Simulation summary

[DFT (r2SCAN)] Ba3Fe4Zn2As4P2 in I4mm: E_form = -0.8 eV atom⁻¹
[DFT (r2SCAN)] Co6B in P2/c: E_form = 0.0 eV atom⁻¹
[DFT (r2SCAN)] BaGe2NbN5 in P212121: E_form = -0.6 eV atom⁻¹
[r2SCAN+U] Cu2NiF8 in P21: E_form = -1.8 eV atom⁻¹
[r2SCAN+rVV10] TcClF3 in P21: E_form = -2.0 eV atom⁻¹
[DFT (PBEsol)] intermetallic VSn2 in Fddd: E_form = -0.1 eV atom⁻¹
[r2SCAN+U+rVV10] CoWO3(CO3) in Pc: E_form = -1.8 eV atom⁻¹
[DFT (r2SCAN)] intermetallic CaMg3Nb5 in P4mm: E_form = 0.0 eV atom⁻¹
[DFT (r2SCAN)] Ca3O2 (calcium oxide) in P4/nmm: E_form = -2.5 eV atom⁻¹
[r2SCAN+rVV10] AuGeSe3 in C2/m: E_form = -0.2 eV atom⁻¹
[DFT (r2SCAN)] FeNiSi (iron nickel silicide) in Pnma: E_form = -0.4 eV atom⁻¹
[DFT (r2SCAN)] CdSc2O4 (cadmium scandium oxide) in Fd-3m: E_form = -3.1 eV atom⁻¹
[DFT (r2SCAN)] intermetallic TaWNi6 in Pmm2: E_form = -0.2 eV atom⁻¹
[r2SCAN+U] Sr3ZnCoO6 in R-3c: E_form = -2.3 eV atom⁻¹
[DFT (r2SCAN)] BaRh2Ge2As4 in P21/c: E_form = -0.4 eV atom⁻¹
[DFT (r2SCAN)] RbMnTe2 (rubidium manganese telluride) in I-4m2: E_form = -0.7 eV atom⁻¹
[DFT (r2SCAN)] Ti3MoN5 (titanium molybdenum nitride) in Cmcm: E_form = -1.4 eV atom⁻¹
[DFT (r2SCAN)] Cu6ZnSn in P4/mmm: E_form = 0.2 eV atom⁻¹
[rev-vdW-DF2] S in P21: E_form = 0.0 eV atom⁻¹ [lab value: S (monoclinic β, P21/c): formation enthalpy = 0.3 kJ/mol (relative to rhombic sulfur)]
[r2SCAN+rVV10] AlSn3Sb3 (aluminum tin antimonide) in P63/mmc: E_form = 0.2 eV atom⁻¹
[DFT (r2SCAN)] Sc2NiCu in P21/m: E_form = -0.4 eV atom⁻¹
[r2SCAN+U] Cu5Co13O24 (copper cobalt oxide) in Cm: E_form = -1.1 eV atom⁻¹
[r2SCAN+rVV10] Li24Zr6O19(O2)5 in P1: E_form = -2.4 eV atom⁻¹
[r2SCAN+rVV10] Na4AlNH4 in R3m: E_form = -0.5 eV atom⁻¹
[r2SCAN+rVV10] Bi in I41/amd: E_form = 0.1 eV atom⁻¹
[r2SCAN+U] Cu2FeAlO4 (copper iron aluminum oxide) in P-3m1: E_form = -1.8 eV atom⁻¹
[DFT (r2SCAN)] YIn3O3 in P3m1, no spin: E_form = -2.0 eV atom⁻¹
[DFT (r2SCAN)] YAuRu2O6 (yttrium gold ruthenium oxide) in Cm: E_form = -1.6 eV atom⁻¹
[DFT (r2SCAN)] V3BO in Cmcm: E_form = -1.2 eV atom⁻¹
[r2SCAN+U] Ac2FeAlO6 (actinium iron aluminum oxide) in R-3: E_form = -3.3 eV atom⁻¹
[DFT (r2SCAN)] Y2Zn2TaN5 (yttrium zinc tantalum nitride) in Pm: E_form = -1.1 eV atom⁻¹
[r2SCAN+rVV10] VTe (vanadium telluride) in P63/mmc: E_form = -0.6 eV atom⁻¹